crystal	symmetry	system	method	remark	energy of formation [eV per atom]
MoTlOCl$_4$	C2, #5	nanosheet, 1-layer	rVV10	-	-1.30
Ti$_2$VTa$_3$Ge$_3$	Amm2, #38	-	MACE-MPA-0 (machine-learned potential)	-	-0.45
Sc$_4$Zr	I4/m, #87	-	r²SCAN+SOC	doubtful: it includes the strain energy of another functional's geometry	0.04
CaNbBi$_2$O$_8$	Cmmm, #65	-	r²SCAN	-	-1.93
Zr$_7$TiSi$_4$	Amm2, #38	-	GGA-PBEsol	-	-0.81
Hf$_3$Ta$_2$S$_2$Se$_8$	Cm, #8	nanosheet, 1-layer	rVV10	-	-1.01
GeSSe	P2$_1$/c, #14	-	LDA	doubtful: it includes the strain energy of another functional's geometry	-0.25
Ti2CoAl	R3m	-	HSE	doubtful: it includes the strain energy of another functional's geometry	-0.07
Au7In2Ga2	C2/m	-	GGA-PBEsol	-	-0.15
Y$_5$Ta$_2$O$_{12}$	C2/m, #12	-	r²SCAN	-	-3.68
CoNiSn4	R-3m	-	PET-OMat-S (machine-learned potential)	-	-0.13
AgNCO	P2$_1$/m, #11	nanosheet, 1-layer	GAM	doubtful: it includes the strain energy of another functional's geometry	-0.22
Rh$_3$Co$_5$	P2/m, #10	-	r²SCAN	-	0.02
Pd$_5$AuCu$_2$	I4/mmm, #139	-	r²SCAN	-	-0.08
Ba$_3$SrPt$_3$	R-3, #148	-	HSE	doubtful: it includes the strain energy of another functional's geometry	-0.75
ScAu$_3$	Pmmn, #59	-	GGA-PBEsol	-	-0.68
W$_2$Rh$_3$Zn	P4/mmm, #123	-	r²SCAN	-	-0.28
NpTe	Fm-3m	-	r²SCAN-L	doubtful: it includes the strain energy of another functional's geometry	-1.03
Ti$_4$FeRh	P4/mmm, #123	-	PET-OMat-S (machine-learned potential)	-	-0.43
Ti$_2$PdGe$_2$	P4/mbm, #127	-	r²SCAN+SOC	-	-0.64
HfTa$_3$V$_8$	P3m1, #156	-	PET-MAD-S 1.6 (machine-learned potential)	-	-0.07
Ba2Mg2ScBi4	C2/m	-	r²SCAN	-	-0.84
Au$_3$Te$_6$BrCl$_2$	P1, #1	-	rVV10	-	-0.30
Ta$_3$Nb$_2$VN$_3$	Cm, #8	-	MS2	doubtful: it includes the strain energy of another functional's geometry	-0.96
CsLiTeBr6	P312	-	r²SCAN-L	-	-1.15
ScLaSe$_3$	P2$_1$/m, #11	-	HSE	-	-2.05
SrPS$_4$	P-1, #2	-	HSE	-	-1.00
MoWS$_2$Se$_2$	P2/m, #10	-	PET-OMat-S+D3(BJ) (machine-learned potential)	-	-0.80
La4YSn3	I4/mcm	-	GGA-PBEsol	-	-0.77
Ba$_4$Se$_3$Te	Pmmm, #47	-	LDA	-	-2.13
hexagonal perovskite Ba$_5$Ta$_4$O$_{15}$	-	-	HSE	-	-3.12
Ca5As4P4	C2/m	-	LDA	doubtful: it includes the strain energy of another functional's geometry	-0.91